Computed values

At the an optimally tuned hybrid (PBE-based) level, boron nitride (BN) [Fmm2] shows a calculated difference between the minimum direct gap and the fundamental gap with the optimally tuned hybrid functional of 1.29 eV, an optimally tuned short-range exact-exchange fraction of 30.7 % and a spatial spread of the Wannier orbital on which the hybrid functional is tuned of 1.32 Å².

According to an optimally tuned hybrid (PBE-based, with a spin-orbit correction), N8 Ra1 Si6 [Imm2] has a calculated difference between the minimum direct gap and the fundamental gap with the optimally tuned hybrid functional of 0.40 eV.

According to an optimally tuned hybrid (PBE-based, with a spin-orbit correction), Cu1 S3 Sc1 Sn1 [Cmc2₁] has a calculated difference between the minimum direct gap and the fundamental gap with the optimally tuned hybrid functional of 0.17 eV.

At the an optimally tuned hybrid (PBE-based, with a spin-orbit correction) level, chalcopyrite copper aluminum ditelluride shows a calculated difference between the minimum direct gap and the fundamental gap with the optimally tuned hybrid functional of 0.00 eV.

According to an optimally tuned hybrid (PBE-based, with a spin-orbit correction), I-phase copper(I) tetrathiomolybdate has a calculated difference between the minimum direct gap and the fundamental gap with the optimally tuned hybrid functional of 0.36 eV.

At the an optimally tuned hybrid (PBE-based, with a spin-orbit correction) level, Ga1 P1 S1 Zn1 [R3m] shows a calculated difference between the minimum direct gap and the fundamental gap with the optimally tuned hybrid functional of 0.04 eV.

According to an optimally tuned hybrid (PBE-based, with a spin-orbit correction), Cd1 Mg2 S3 [Fdd2] has a calculated difference between the minimum direct gap and the fundamental gap with the optimally tuned hybrid functional of 0.00 eV.

According to an optimally tuned hybrid (PBE-based, with a spin-orbit correction), BeCdGe2P4 [I-4] has a calculated difference between the minimum direct gap and the fundamental gap with the optimally tuned hybrid functional of 0.29 eV.

According to an optimally tuned hybrid (PBE-based, with a spin-orbit correction), ordered Mg₀.₄Cd₀.₂Zn₀.₄S [Imm2] has a calculated difference between the minimum direct gap and the fundamental gap with the optimally tuned hybrid functional of 0.01 eV.

At the an optimally tuned hybrid (PBE-based, with a spin-orbit correction) level, orthorhombic lanthanum scandate [Pnma] shows a calculated difference between the minimum direct gap and the fundamental gap with the optimally tuned hybrid functional of 0.00 eV.

At the an optimally tuned hybrid (PBE-based, with a spin-orbit correction) level, Al5 As3 Se3 [Cm] shows a calculated difference between the minimum direct gap and the fundamental gap with the optimally tuned hybrid functional of 0.12 eV.

According to an optimally tuned hybrid (PBE-based), lithium calcium silicate (Li₂CaSiO₄) [I4̄2m] has a calculated difference between the minimum direct gap and the fundamental gap with the optimally tuned hybrid functional of 0.49 eV, an optimally tuned short-range exact-exchange fraction of 34.4 % and a spatial spread of the Wannier orbital on which the hybrid functional is tuned of 1.01 Å².

At the an optimally tuned hybrid (PBE-based, with a spin-orbit correction) level, CsTh2(PO4)3 [C2/c] shows a calculated difference between the minimum direct gap and the fundamental gap with the optimally tuned hybrid functional of 0.01 eV.

At the an optimally tuned hybrid (PBE-based, with a spin-orbit correction) level, Ag3 As1 Se4 [Pmn2₁] shows a calculated difference between the minimum direct gap and the fundamental gap with the optimally tuned hybrid functional of 0.00 eV.

At the an optimally tuned hybrid (PBE-based, with a spin-orbit correction) level, S4 Sn3 Sr1 [Pm] shows a calculated difference between the minimum direct gap and the fundamental gap with the optimally tuned hybrid functional of 0.00 eV.

According to an optimally tuned hybrid (PBE-based, with a spin-orbit correction), antifluorite magnesium germanide has a calculated difference between the minimum direct gap and the fundamental gap with the optimally tuned hybrid functional of 1.15 eV.

At the an optimally tuned hybrid (PBE-based, with a spin-orbit correction) level, I1 O6 Sc1 Sr1 [P312] shows a calculated difference between the minimum direct gap and the fundamental gap with the optimally tuned hybrid functional of 0.19 eV.

At the an optimally tuned hybrid (PBE-based, with a spin-orbit correction) level, Ca1 F7 Tl1 Zr1 [Cmcm] shows a calculated difference between the minimum direct gap and the fundamental gap with the optimally tuned hybrid functional of 0.05 eV.

According to an optimally tuned hybrid (PBE-based, with a spin-orbit correction), Cu2 S3 [Fdd2] has a calculated difference between the minimum direct gap and the fundamental gap with the optimally tuned hybrid functional of 0.51 eV.

At the an optimally tuned hybrid (PBE-based, with a spin-orbit correction) level, ordered CuIn₀.₅Al₀.₅Se₁.₅S₀.₅ [P1] shows a calculated difference between the minimum direct gap and the fundamental gap with the optimally tuned hybrid functional of 0.00 eV.

According to an optimally tuned hybrid (PBE-based, with a spin-orbit correction), CuBC4N4 [P-43m] has a calculated difference between the minimum direct gap and the fundamental gap with the optimally tuned hybrid functional of 0.13 eV.

At the an optimally tuned hybrid (PBE-based) level, lithium metasilicate (Li₂SiO₃) [Cmc2₁] shows a calculated difference between the minimum direct gap and the fundamental gap with the optimally tuned hybrid functional of 0.34 eV, an optimally tuned short-range exact-exchange fraction of 38.1 % and a spatial spread of the Wannier orbital on which the hybrid functional is tuned of 1.08 Å².

At the an optimally tuned hybrid (PBE-based, with a spin-orbit correction) level, Ga1 O3 Sc1 [P6₃cm] shows a calculated difference between the minimum direct gap and the fundamental gap with the optimally tuned hybrid functional of 0.12 eV.

At the an optimally tuned hybrid (PBE-based, with a spin-orbit correction) level, ordered HgSn₀.₅Si₀.₅P₂ [I4̄] shows a calculated difference between the minimum direct gap and the fundamental gap with the optimally tuned hybrid functional of 0.00 eV.